First-principles data

MACE-MPA-0 (machine-learned potential) gives Al3 Lu1 (P6₃/mmc) an arithmetic mean of the Voigt and Reuss shear moduli of 31.15 GPa, a Hill Young's modulus EH of 82.10 GPa, a C11 of 92.36 GPa, a C12 of 54.06 GPa, a C13 of 65.46 GPa and a C33 of 144.8 GPa.
MACE-MPA-0 (machine-learned potential) predicts that N5 Sc3 Y2 (Immm) has an arithmetic mean of the Voigt and Reuss shear moduli of 143.0 GPa and a Hill Young's modulus EH of 341.9 GPa.
SevenNet-0 (machine-learned potential) predicts that Br1 Cl1 Cu1 H4 O4 Pb2 (P4mm) has an arithmetic mean of the Voigt and Reuss shear moduli of 8.59 GPa, a Hill Young's modulus EH of 23.36 GPa, a C11 of 63.87 GPa, a C12 of 21.09 GPa, a C13 of 14.38 GPa and a C33 of 35.40 GPa.
SevenNet-l3i5 (machine-learned potential) gives Si4 Ta1 Ti1 W2 (Pmm2) an arithmetic mean of the Voigt and Reuss shear moduli of 53.15 GPa, a Hill Young's modulus EH of 143.6 GPa and a VRH Poisson's ratio of 0.350.